Simulation summary

vdW-DF2 predicts that BaMg2AgGa (space group I4mm) (remark: doubtful: it includes the strain energy of another functional's geometry) has a formation energy of -0.31 eV/atom.

r2SCAN gives Ac substituting for Ba in BaY2O4 (space group Cmcm) (1 in 4) a lattice constant a of 3.427 Å, a lattice constant b of 11.28 Å, a lattice constant c of 11.33 Å, a mean distance from the doped site to its 6 nearest neighbours of 2.610 Å and a change in volume per atom of -1.044 %.

SG4 predicts that Ti at the Ta position (Ti_{Ta}) in Ta2VRh (space group P42/mmc) (substituted fraction x = 1/16) has a density of states within about 0.4 eV of the Fermi level of 0.857 states/eV per atom.

r2SCAN predicts that Sr4Mg2Bi3P (space group Cm) has a mean distance from Bi to its 2 nearest neighbours of 2.986 Å and a mean distance from P to its 2 nearest neighbours of 2.673 Å.

r2SCAN gives a neutral Sc antisite on the Ru site (ScRu) in ScNbRuRh (space group F-43m) (32-atom supercell) a mean outward shift of the defect site's first shell of neighbours of 0.070 Å and a largest shift of a host atom of 0.079 Å.

r2SCAN+rVV10 gives a neutral missing In atom (VIn) (5-fold site) in Ba4SrIn6 (space group P-6m2) (33-atom supercell) a density of states within about 0.4 eV of the Fermi level of 0.577 states/eV per atom.

HSE06 gives the (100) surface of ScHf2Si2 (space group P4/mbm) (7.0 Å film) (remark: doubtful: it includes the strain energy of another functional's geometry) a surface energy of 2.15 J/m2.

PBEsol gives a neutral Mn antisite on the Co site (MnCo) (next to 4 B, 7 Co and 4 Mn) in MnCo3B2 (space group Fmm2) (36-atom supercell) a density of states within about 0.4 eV of the Fermi level of 0.877 states/eV per atom, a spin polarisation near the Fermi level of -15.40 %, a net spin moment of the cell of 29.85 μB and a largest spin moment on one atom of 2.122 μB.

HSE06 gives Ga at the Zn position (GaZn) in CaZnO2 (space group P3121) (substituted fraction x = 1/9) (remark: doubtful: it includes the strain energy of another functional's geometry) a substitution energy of 0.59 eV.

HSE12s predicts that a (11-20) film of HgAsP (about 9 Å thick (on the ordered crystal's own axes), with N for the outermost P) has a calculated smallest direct gap of 0.689 eV.

MACE-MPA-0 (machine-learned potential) gives ZrCuSn (space group P63mc) a shear modulus (Hill average) of 69.72 GPa, a Young's modulus (Hill average) of 174.5 GPa, an elastic constant C11 of 226.9 GPa, an elastic constant C12 of 86.16 GPa, an elastic constant C13 of 81.36 GPa and an elastic constant C33 of 136.7 GPa.

SCAN gives Pd5AuAs (space group P4/mmm) a density of states within about 0.4 eV of the Fermi level of 0.524 states/eV per atom.

HSEsol gives the (1 0 0) surface plane of HfIrGe (space group Pnma) (d_slab = 12.9 Å) (remark: doubtful: it includes the strain energy of another functional's geometry) a surface energy of 2.24 J/m2.

PET-OMat-S (machine-learned potential) predicts that FeCoZn (space group I4mm) has a bulk modulus of 144 GPa.

PBEsol gives ordered Hf0.5Ti1.5GaSi2 (space group Cm) a volume of 15.2 Å³/atom.

PBEsol gives TaMn4Cr (space group Amm2) a density of 10.52 g/cm³, a mean distance to the nearest neighbour of 2.409 Å, a lattice constant a of 2.927 Å, a lattice constant b of 4.051 Å, a lattice constant c of 12.05 Å and a mean distance from Cr to its 8 nearest neighbours of 2.456 Å.

r2SCAN predicts that the (1 0 0) surface plane of V3Mo8 (space group C2/m) (d_slab = 9.4 Å) has a density of states within about 0.2 eV of the Fermi level of 0.765 states/eV per atom.

HSE06 gives a neutral Rh vacancy in SrRhGa6 (space group P4/mmm) (32-atom cell) a density of states within about 0.4 eV of the Fermi level of 0.272 states/eV per atom.

optPBE-vdW predicts that the (1 1 0) surface plane of MgTi2Mo (space group P4/mmm) (d_slab = 6.8 Å) has a density of states within about 0.2 eV of the Fermi level of 1.355 states/eV per atom.

r2SCAN+D3(BJ)-ATM predicts that Ca at the Ba position (CaBa) in Ba2WInO6 (space group Fm-3m) (substituted fraction x = 1/8) has a substitution energy of 0.93 eV.

MS0 gives a neutral missing Ge atom (VGe) (site 5 of 7) in Sn3Ge7Si2 (space group Cm) (36-atom supercell, elemental reference states) (remark: doubtful: it includes the strain energy of another functional's geometry) a formation energy of 2.41 eV.

PET-OMAD-S (machine-learned potential) gives InGa2Al2BAs6 (space group Cm) a shear modulus (Hill average) of 33.65 GPa, a Young's modulus (Hill average) of 86.76 GPa, a highest zone-centre vibration of the computed cell of 573.5 cm⁻¹, an energy of mixing from Ga3Al2BAs6 and In3Al2BAs6 in the Cm structure of 3.230 meV/atom, a Poisson's ratio (Hill average) of 0.289 and a Vickers hardness (empirical estimate) of 5.081 GPa.

r2SCAN predicts that the (1 1 0) surface plane of IrCoCuAl (space group F-43m) (d_slab = 8.2 Å) has a work function of 4.82 eV.

r2SCAN gives Ti11PbAu4 (space group Cc) (pair in the middle configuration) a shortest distance between the two Pb atoms of 4.824 Å.

PBEsol predicts that O substituting for F in LuF3 (space group Pm-3m) (1 in 24) has a net spin moment of the cell of 1 μB and a largest spin moment on one atom of 0.792 μB.

GAM predicts that the (1 0 0) surface plane of Cd2HgTe3 (space group Pmn21) (d_slab = 9.2 Å) (remark: doubtful: it includes the strain energy of another functional's geometry) has a surface energy of 0.15 J/m2.

r2SCAN gives the (001) surface of ScCrO3 (space group Pnma) (10.0 Å film) (remark: not the ground state) a magnetic moment of 0.60 μB/atom.

r2SCAN gives the (100) surface of Ti3Sb (space group I4/mcm) (10.4 Å film) a work function of 4.08 eV.

HSE06 gives the (0 0 1) surface plane of cotunnite-type manganese(II) fluoride (space group Pnma) (d_slab = 6.9 Å) (remark: not the ground state) an ionization potential of 7.49 eV.

MS-B86bl gives the (10-10) surface plane of Zr6Al2P (space group P-62m) (d_slab = 6.5 Å) (remark: doubtful: it includes the strain energy of another functional's geometry) a surface energy of 1.91 J/m2.

PBEsol predicts that a neutral missing Bi atom (VBi) in Ti4C3Bi (space group R-3m) (32-atom supercell, elemental reference states) has a formation energy of 0.23 eV.

r2SCAN predicts that Y2ScZn (space group P4mm) has a lattice constant a of 3.467 Å, a lattice constant c of 8.650 Å, a density of 4.601 g/cm³, a mean distance to the nearest neighbour of 3.073 Å and a shortest distance between two atoms of 2.852 Å.